Computed values

Task: estimate the HSE result for CaMnF6 (P312).
Answer: largest on-site spin moment 2.873 Bohr magnetons and total energy with respect to the R$\bar{3}$ structure 16.44 meV/atom

Q: What does GGA-PBEsol give for rhombohedral MgMnPd$_{2}$ (R$\bar{3}$m, no. 166)?
A: The net spin moment is 0.00 μB/atom.

Q: What does N12 give for Hg5MgS3Se3 (P3m1)?
A: The average volume per atom is 27.0 Å^3/atom.

Q: What does WC give for Ti4N2O5 (I4cm) (on the lattice of Zr4N2O5)?
A: The calculated lowest direct bandgap is 1.533 eV.

Q: What does GGA-PBEsol give for trigonal Rb$_{2}$CuNiCl$_{6}$ (P$\bar{3}$m1, no. 164) (remark: doubtful)?
A: The formation energy from the elements is -1.19 eV per atom.

Q: What does rev-vdW-DF2 give for trigonal SnPt$_{2}$S$_{4}$Se$_{2}$ (P3m1, no. 156) (biaxial ε$_{∥}$ = +1.5%, (0001) plane)?
A: The E$_{strain}$ is 4.714 meV/atom and the ⟨σ$_{∥}$⟩ (tension positive) is 2.449 GPa.

Task: estimate the rev-vdW-DF2 result for cubic YSn$_{3}$ (remark: doubtful).
Answer: density of states within about 0.2 eV of the Fermi energy 0.511 states/eV per atom and mean magnitude of the group velocity on the Fermi surface 6.903 10⁵ m/s

Task: estimate the TM result for rhombohedral In$_{3}$Te$_{4}$ (R$\bar{3}$m, no. 166) (uniaxially strained by +3% along [0001], zero transverse strain).
Answer: density of states within about 0.2 eV of the Fermi energy 0.206 states/eV per atom

Q: What does r²SCAN give for hexagonal Lu$_{3}$RuGa$_{2}$Zn$_{3}$ (P$\bar{6}$2m, no. 189) (keeping the Sc$_{3}$RuGa$_{2}$Zn$_{3}$ lattice)?
A: The density of states within about 0.2 eV of the Fermi energy is 0.800 states/eV per atom, the C$_{11}$ is 156.1 GPa, the C$_{12}$ is 88.20 GPa, the C$_{13}$ is 116.5 GPa, the C$_{33}$ is 148.7 GPa and the C$_{44}$ is 65.36 GPa.

Task: estimate the BEEF-vdW result for triclinic C$_{34}$H$_{42}$N$_{6}$NiS$_{4}$ (P$\bar{1}$, no. 2) (at 3 GPa).
Answer: calculated band-gap energy 0.35 eV

Task: estimate the rVV10 result for cubic Kr (Fm$\bar{3}$m, no. 225) (at 8 GPa) (remark: doubtful).
Answer: orientationally averaged effective hole mass (harmonic average) 0.903 m_e

Q: What does GGA-PBEsol give for SrMnNiAs2 (I-4m2)?
A: The density of states within about 0.2 eV of the Fermi energy is 0.592 states/eV per atom, the spin polarization near E$_{F}$ is 38.50 % and the largest on-site spin moment is 2.878 Bohr magnetons.